DFT results

## BaNiO2 in Cmcm
vdW-DF results
calculated largest Eg near the Fermi energy: 0.383 eV
calculated occupied-unoccupied gap: 0.383 eV

## hexagonal YH3O3 in P63/m, hexagonal, Sr atom occupying an Y lattice site, sublattice concentration 1/4
B3LYP results
remark: doubtful: the moment doesn't fit the electron count, so bands are partly filled on this k-mesh
calculated largest Eg near the Fermi energy: 5.126 eV
calculated occupied-unoccupied gap: 0.000 eV
net spin magnetic moment per cell: 0.750 μ_B
max. atomic spin moment ms: 0.046 μ_B